| crystal | symmetry | system | functional | minimum Cl-C distance [Å] | minimum Cl-Ta distance [Å] | separation of the chlorine atom from the closest ideal Cl-neighboring carbon lattice site [Å] | Cl hop length [Å] |
|---|---|---|---|---|---|---|---|
| TaC | No. 225 | Cl hopping between interstitial positions, Cl on the C site with that atom kicked out in the ground state, at the highest saddle point for 3D diffusion, where Cl has 4 C and 3 Ta neighbors | r2SCAN | 1.89 | 2.23 | 1.48 | 1.32 |